Calculated properties

| compound | space group | case | theory | remark | work function [eV] |
|---|---|---|---|---|---|
| (001) Au1 Ni6 Zn5 surface | P2/m, #10 | 6.2 Å thick | r²SCAN+rVV10 | doubtful: the cell's symmetry or starting geometry may have kept it from a lower structure | 4.95 |
| SrZn2InGa | Imm2 | (100) surface, 8.7 Å film | PBEsol | - | 3.69 |
| (11$\bar{2}$0) Ga1 Mg3 surface | P$\bar{6}$m2, #187 | 7.9 Å thick | PBEsol | - | 3.57 |
| (101) Ga5 La4 Y1 surface | P4/mmm, #123 | 14.4 Å thick | PBEsol | - | 3.35 |
| (010) C1 Fe2 surface | Pbcm, #57 | 9.7 Å thick | GAM | - | 4.58 |
| Sc2 Te1 | - | (100) slab, ~8 Å thick, outermost Sc replaced by Hf | LDA | - | 3.57 |
| (001) Cu1 Pt1 Zn3 surface | C2/c, #15 | 8.7 Å thick | r2SCAN | - | 4.77 |
| Pd2B | Pnnm | (110) surface, 3.5 Å film | vdW-DF | - | 4.42 |
| (100) Cu1 Ge2 Mn1 Sr1 surface | I$\bar{4}$m2, #119 | 4.2 Å thick | PBEsol | - | 3.20 |
| (10$\bar{1}$0) La1 Rh1 Sn1 surface | P$\bar{6}$2m, #189 | 19.3 Å thick | r2SCAN | - | 2.65 |
| (110) Ag1 Al3 Ni2 surface | P4/mmm, #123 | 6.1 Å thick | r2SCAN | - | 4.69 |
| (110) Co1 Cu3 Sc4 surface | P4/mmm, #123 | 6.7 Å thick | r2SCAN | doubtful | 3.60 |